Computed values

| formula | case | method | distance of its centre of mass from the sheet's mid-plane [Å] | lateral distance of its centre of mass from the defect's centre [Å] | acute angle between the line from the molecule's O to the mean of its H and the sheet's normal [degrees] | Bader charge of the molecule [e] | shortest distance from the molecule's O to the sheet's C [Å] | shortest distance from the molecule's H to the sheet's C [Å] |
|---|---|---|---|---|---|---|---|---|
| one H2O molecule on free-standing graphene with a four-atom hole (one C and its three neighbours) | permeation TS | r²SCAN+rVV10 | 0.00 | 0.03 | 90 | 0.02 | 2.26 | 2.04 |